DFT results

| crystal | space group | case | functional | remark | net spin magnetic moment per cell [Bohr magnetons] | maximum local spin moment [Bohr magnetons] |
|---|---|---|---|---|---|---|
| tetragonal Ba2CaCr2O6 | I4/mmm | neutral point defect v_O (next to 1 Cr), 44-atom cell | PBEsol | doubtful: the moment doesn't fit the electron count, so bands are partly filled on this k-mesh | 23.79 | 2.395 |
| trigonal MnNb2S4Se2 | P3m1 | point defect Zr_Nb (site 2 of 2), 1 in 8 | HSE06 | not the ground state | 11.73 | 3.821 |
| triclinic KSO4 | P-1 | point defect P_O (site 4 of 4), 1 in 16 | r2SCAN | - | 1 | 0.204 |
| Zr4V2C3N3 | P3m1 | Ni substituting for V (next to 3 C and 3 N), 1 in 6 | HSE06 | doubtful: a missing or small moment may come from starting with too little spin, or none | 0.040 | 0.026 |
| tetragonal SnCr2Te4 | I41/amd | neutral point defect v_Te, 28-atom cell | MS0 | doubtful: the moment doesn't fit the electron count, so bands are partly filled on this k-mesh | 27.18 | 3.706 |
| cubic dimagnesium silicide | - | point defect W_Mg, 1 in 32 | LDA | - | 0.008 | 0.003 |
| trigonal ZrSn3S6Se2 | P3m1 | point defect Sb_Se (next to 3 Zr), 1 in 6 | DD-RSH-CAM | doubtful: a missing or small moment may come from starting with too little spin, or none | 0.000 | 0.000 |
| tetragonal TaFe2Al | P4/mmm | point defect Si_Al, 1 in 8 | SOGGA | doubtful | 0.364 | 0.031 |